{"formula": "Zr2Si2SeS", "sg": "P4mm, tetragonal", "xc": "LDA", "remark": "doubtful", "ZrSiS–ZrSiSe mixing energy (P4/nmm endmembers as reference) [meV atom⁻¹]": 10.65}